First-principles data

When the (010) face of titanium vanadium silicide (TiVSi<sub>4</sub>) [Amm2, no. 38] (thickness t = 3.5 Å) is calculated with DFT (PBE), the mean distance to the nearest neighbour is 2.450 Å, the distance between the film's outermost nuclei is 2.993 Å and the shortest distance between two atoms is 2.367 Å. We ran PBE+D3(BJ) on a free-standing 2D crystal of ε-indium monoselenide (2-layer) and found that its mean distance to the nearest neighbour is 2.661 Å, its height between the outermost atoms is 13.70 Å and its mean spacing of the layers is 8.323 Å. We ran DFT (PBE) on the (100) face of lanthanum iridium germanide (LaIrGe<sub>3</sub>) [I4mm, no. 107] (thickness t = 4.5 Å) and found that its mean distance to the nearest neighbour is 2.629 Å, its distance between the film's outermost nuclei is 3.023 Å and its shortest distance between two atoms is 2.477 Å. When the (010) face of ordered Zr<sub>0.5</sub>Ti<sub>0.5</sub>O<sub>2</sub> [Pc, no. 7] (thickness t = 15.0 Å) is calculated with DFT (PBE), the mean distance to the nearest neighbour is 1.905 Å, the distance between the film's outermost nuclei is 14.42 Å and the shortest distance between two atoms is 1.781 Å. When a free-standing 2D crystal of NbSSe [P6<sub>3</sub>mc, no. 186] (2-layer) is calculated with PBE+D3(BJ), the mean distance to the nearest neighbour is 2.510 Å, the height between the outermost atoms is 9.420 Å and the mean spacing of the layers is 6.173 Å. When the (100) face of Ta-Mo compound TaMo [Cmmm, no. 65] (thickness t = 11.2 Å) is calculated with DFT (PBEsol), the mean distance to the nearest neighbour is 2.680 Å, the distance between the film's outermost nuclei is 9.476 Å and the shortest distance between two atoms is 2.611 Å. When the (11-20) surface of V2AlC MAX phase [P63/mmc] (7.2 Å film) is calculated with DFT (PBEsol), the mean distance to the nearest neighbour is 2.122 Å, the distance between the film's outermost nuclei is 5.860 Å and the shortest distance between two atoms is 1.911 Å. We ran DFT (PBEsol) on the (010) face of lead tin selenide (Pb<sub>4</sub>SnSe<sub>5</sub>) [R-3m, no. 166] (thickness t = 6.4 Å) and found that its mean distance to the nearest neighbour is 2.812 Å, its distance between the film's outermost nuclei is 4.269 Å and its shortest distance between two atoms is 2.664 Å. When the (001) face of fcc copper (thickness t = 8.9 Å) is calculated with DFT (PBEsol), the mean distance to the nearest neighbour is 2.500 Å, the distance between the film's outermost nuclei is 7.077 Å and the shortest distance between two atoms is 2.493 Å. We ran DFT (PBEsol) on the (100) face of cobalt hafnium silicide (Co<sub>2</sub>HfSi<sub>2</sub>) [I4/mmm, no. 139] (thickness t = 3.7 Å) and found that its mean distance to the nearest neighbour is 2.304 Å, its distance between the film's outermost nuclei is 2.492 Å and its shortest distance between two atoms is 2.206 Å. We ran DFT (PBEsol) on the (11-20) face of hafnium titanium carbide (HfTiC) [R3m, no. 160] (thickness t = 6.3 Å) and found that its mean distance to the nearest neighbour is 2.075 Å, its distance between the film's outermost nuclei is 4.751 Å and its shortest distance between two atoms is 2.000 Å. We ran r2SCAN meta-GGA on the (110) face of antifluorite rubidium selenide (thickness t = 23.0 Å) and found that its mean distance to the nearest neighbour is 3.447 Å, its distance between the film's outermost nuclei is 19.99 Å and its shortest distance between two atoms is 3.389 Å.